Simulation summary

TaNbO5 in Pm, -1.6% biaxial strain in the (001) plane; GGA-PBEsol; energy relative to the unstrained cell 8.665 meV/atom; mean in-plane stress, positive in tension -5.912 GPa
WRe2S3Se3, sheet, -2% biaxial strain in its plane; GGA-PBE; energy relative to the unstrained cell 10.11 meV/atom; mean in-plane stress, positive in tension -2.715 N/m
2H-zinc sulphide, [11-20] axis strained uniaxially by +0.8%; GGA-PBEsol; energy relative to the unstrained cell 0.317 meV/atom; uniaxial stress, positive in tension 0.746 GPa
Ga5P3As2 in R3m, +1.2% biaxial strain in the (0001) plane; PET-MAD-S 1.6+D3(BJ) (machine-learned potential); energy relative to the unstrained cell 3.095 meV/atom; mean in-plane stress, positive in tension 1.960 GPa
zirconium molybdenum sulfide (ZrMo<sub>3</sub>S<sub>8</sub>) in Pmm2, +2.4% biaxial strain parallel to (010); PBE+D3(BJ); energy relative to the unstrained cell 14.66 meV/atom; mean in-plane stress, positive in tension 5.376 GPa
ordered Mg<sub>0.5</sub>Zn<sub>0.5</sub>Se in P4/mmm, applied [110]–[001] shear of +6.75%; GGA-PBEsol; energy relative to the unstrained cell 11.23 meV/atom; shear stress 2.653 GPa
HgCdSTe in P3m1, [11-20] axis strained uniaxially by +0.75%; Stillinger-Weber (force field); energy relative to the unstrained cell 0.264 meV/atom; uniaxial stress, positive in tension 0.398 GPa
Nb<sub>3</sub>SnSe<sub>2</sub>S<sub>6</sub>, isolated sheet, biaxially strained in plane by +3%; MACE-MPA-0 (machine-learned potential); energy relative to the unstrained cell 12.27 meV/atom; mean in-plane stress, positive in tension 1.599 N/m
Ga<sub>4</sub>TeSe<sub>2</sub>S in P3m1, -4.5% biaxial strain parallel to (0001); PET-MAD-S 1.6+D3(BJ) (machine-learned potential); energy relative to the unstrained cell 40.34 meV/atom; mean in-plane stress, positive in tension -6.187 GPa
Ge5Si3 in Cm, +3% uniaxial strain along [100]; GGA-PBEsol; energy relative to the unstrained cell 8.859 meV/atom; uniaxial stress, positive in tension 4.326 GPa
manganese molybdenum germanide (MnMoGe<sub>2</sub>) in P2<sub>1</sub>, -1% biaxial strain parallel to (001); MACE-MPA-0 (machine-learned potential); energy relative to the unstrained cell 2.291 meV/atom; mean in-plane stress, positive in tension -2.503 GPa
Cs2HgS2 in Pbam, +1.2% biaxial strain in the (010) plane; MACE-MPA-0 (machine-learned potential); energy relative to the unstrained cell 0.727 meV/atom; mean in-plane stress, positive in tension 0.247 GPa